Compound	Space group	Case	Method	Remark	Result
non-crystalline PtSi	-	melt-quench model	r2SCAN on PBEsol geometries	a learned potential made the glass	rough Pt-derived fraction of the atom-projected DOS at the Fermi level 77 %; rough Si-derived fraction of the atom-projected DOS at the Fermi level 23 %
Ta	No. 229	C atoms dispersed at random in the lattice interstices, defect-to-lattice-site ratio 3.0:100	r2SCAN on PBEsol geometries	-	estimated relative weight of Ta states in the Fermi-level PDOS 100 %; estimated relative weight of C states in the Fermi-level PDOS 0.0 %